Calculated properties

| compound | system | theory | remark | result |
|---|---|---|---|---|
| a-HfO2 slab with 6.7 surface OH per nm² | reaction O-H* + HfCp2Cl2 → O-Hf(C5H5)Cl2* + CpH (HfCp2Cl2 = dichlorobis(cyclopentadienyl)hafnium) at a full inhibitor layer of bis(dimethylamino)dimethylsilane (bound by SiMe2(NMe2)2 + H* → SiC4H12N* + C2H7N; 1.7 per nm²), less one molecule per cell,, 1.19 nm² cell, gas at 10 Pa | transition-state theory on HSE06-D3(BJ)//r²SCAN+rVV10 | not checked against measurements; from a constrained structure, not a true saddle; one patch of a glass that a learned potential made; with estimated vibrations | log10 of the rate constant of the reaction from the adsorbed state in s⁻¹ (250 °C) -11.3 |
| a-Al2O3 slab with 7.2 surface OH per nm² | reaction MoOF4 → MoOF3* + F* at a full inhibitor layer of (dimethylamino)trimethylsilane (bound by SiMe3(NMe2) + H* → SiC3H9* + C2H7N; 2.7 per nm²), 1.11 nm² cell, gas at 10 Pa | transition-state theory on rev-vdW-DF2//r²SCAN+rVV10 | not checked against measurements; from a constrained structure, not a true saddle; one patch of a glass that a learned potential made; the slab has a lower form; with estimated vibrations | log10 of the rate constant of the reaction from the adsorbed state in s⁻¹ (400 °C) 4.1 |
| clean tungsten (110) surface | reaction [C4H10O3P]H* + HfCl4 → [C4H10O3P]HfCl3* + HCl at a full inhibitor layer of butylphosphonic acid (bound by BuPO3H2 → PC4H10O3* + ½ H2; 5.4 per nm²), 1.48 nm² cell, gas at 10 Pa | transition-state theory on rev-vdW-DF2//r²SCAN+rVV10 | not checked against measurements; from a constrained structure, not a true saddle; with estimated vibrations | log10 of the rate constant of the reaction from the adsorbed state in s⁻¹ (250 °C) -19.9 |
| non-crystalline Si3N4 with 4.3 surface NH2 and 4.3 surface NH per square nanometer | reaction N-H* + SiH2(NEt2)2 → N-SiH(NEt2)2* + H2 (SiH2(NEt2)2 = bis(diethylamino)silane), 2.33 nm² cell, gas at 10 Pa | transition-state theory on rev-vdW-DF2//r²SCAN+rVV10 | this method missed its lab check on sticking probabilities; its edge-sharing tetrahedra may be unusually reactive; one patch of a glass that a learned potential made; the slab has a lower form; with estimated vibrations | log10 of the rate constant of the reaction from the adsorbed state in s⁻¹ (250 °C) -0.9 |
| clean ruthenium (0001) surface | reaction [CH3O3S]* + Ru(EtCp)2 → EtCp* + [CH3O3S]Ru(EtCp)* (Ru(EtCp)2 = bis(ethylcyclopentadienyl)ruthenium) at a full inhibitor layer of methanesulfonic acid (bound by MeSO3H → CH3SO3* + ½ H2; 5.7 per nm²), 1.57 nm² cell, gas at 10 Pa | transition-state theory on rev-vdW-DF2//r²SCAN+rVV10 | not checked against measurements; a surface atom is drawn up, over an unknown barrier; an inhibitor lifts off the surface, over an unknown barrier; from a constrained structure, not a true saddle; includes a rearrangement of the surface; its electronic state is in doubt; with estimated vibrations | log10 of the rate constant of the reaction from the adsorbed state in s⁻¹ (250 °C) -57.4 |
| a-SiO2 slab with 4.1 surface OH per nm² | reaction [C2H3O2]* + Ru(EtCp)2 → EtCp* + [C2H3O2]Ru(EtCp) (Ru(EtCp)2 = bis(ethylcyclopentadienyl)ruthenium) at a full inhibitor layer of acetic acid (bound by AcOH + OH* → C2H3O2* + H2O; 3.4 per nm²), 1.45 nm² cell, gas at 10 Pa | transition-state theory on ωB97M-V//r²SCAN+rVV10 | not checked against measurements; from a constrained structure, not a true saddle; one patch of a glass that a learned potential made; the slab has a lower form; with estimated vibrations | log10 of the rate constant of the reaction from the adsorbed state in s⁻¹ (250 °C) -22.2 |
| a-TiO2 slab with 4.1 surface OH per nm² | reaction O-H* + Ru(EtCp)2 → O-Ru(EtCp)* + EtCpH (Ru(EtCp)2 = bis(ethylcyclopentadienyl)ruthenium) at a full inhibitor layer of butylphosphonic acid (bound by BuPO3H2 + OH* → PC4H10O3* + H2O; 3.4 per nm²), 1.46 nm² cell, gas at 10 Pa | transition-state theory on rev-vdW-DF2//r²SCAN+rVV10 | not checked against measurements; from a constrained structure, not a true saddle; its electronic state is in doubt; one patch of a glass that a learned potential made; with estimated vibrations | log10 of the rate constant of the reaction from the adsorbed state in s⁻¹ (250 °C) -74.1 |
| dimerized Si(100)-(2×1) surface saturated with one H atom per dimer atom | reaction BCl3 → BCl2* + Cl*, 1.18 nm² cell, gas at 10 Pa | transition-state theory on optB88-vdW//r²SCAN+rVV10 | r2SCAN+rVV10 missed its lab check on sticking probabilities; with estimated vibrations | log10 of the rate constant of the reaction from the adsorbed state in s⁻¹ (250 °C) -5.4 |
| hydroxylated m-ZrO2(-111) slab carrying 4.5 bridging OH per nm² | reaction [C6H6N]* + Ru(tmm)(CO)3 → [C6H6N]Ru(tmm)(CO)2* + CO (Ru(tmm)(CO)3 = tricarbonyl(trimethylenemethane)ruthenium) at a full inhibitor layer of aniline (bound by aniline + OH* → C6H6N* + H2O; 2.3 per nm²), less one molecule per cell,, 1.33 nm² cell, gas at 10 Pa | transition-state theory on optB88-vdW//r²SCAN+rVV10 | not checked against measurements; an unconfirmed saddle; with estimated vibrations | log10 of the rate constant of the reaction from the adsorbed state in s⁻¹ (250 °C) -6.2 |
| OH-terminated a-MoO3 (4.1 OH/nm²) as a model for molybdenum native oxide | reaction Ru(dmpd)2 → C14H21Ru* + H* (by C-H scission; Ru(dmpd)2 = bis(2,4-dimethylpentadienyl)ruthenium), 1.46 nm² cell, gas at 10 Pa | transition-state theory on optB88-vdW//r²SCAN+rVV10 | r2SCAN+rVV10 missed its lab check on sticking probabilities; a structure isn't fully relaxed; from a constrained structure, not a true saddle; includes a surface proton's move; its electronic state is in doubt; one patch of a glass that a learned potential made; with estimated vibrations | log10 of the rate constant of the reaction from the adsorbed state in s⁻¹ (250 °C) -5.1 |
| bare Mo(110) | reaction [O]* + Mo(NMe2)4 → NMe2* + [O]Mo(NMe2)3 (Mo(NMe2)4 = tetrakis(dimethylamido)molybdenum) at a full inhibitor layer of acetic acid (bound by AcOH → C2H3O* + O* + ½ H2; 3.9 per nm²), 1.54 nm² cell, gas at 10 Pa | transition-state theory on optB88-vdW//r²SCAN+rVV10 | not checked against measurements; from a constrained structure, not a true saddle; the adsorbed precursor is ionized, so this holds only at about one per cell; the true top may be higher; with estimated vibrations | log10 of the rate constant of the reaction from the adsorbed state in s⁻¹ (250 °C) -5.1 |
| Cu2O(100) with a bridging OH density of 5.6 nm⁻², as a model of the native oxide on Cu | reaction O-H* + Ru(tmm)(CO)3 → O-Ru(CO)3(tmm·H)* (Ru(tmm)(CO)3 = tricarbonyl(trimethylenemethane)ruthenium) at a full inhibitor layer of ethanol (bound by EtOH + OH* → C2H5O* + H2O; 5.6 per nm²), less one molecule per cell,, 1.43 nm² cell, gas at 10 Pa | transition-state theory on rev-vdW-DF2//r²SCAN+rVV10 | not checked against measurements; with estimated vibrations | log10 of the rate constant of the reaction from the adsorbed state in s⁻¹ (250 °C) -7.7 |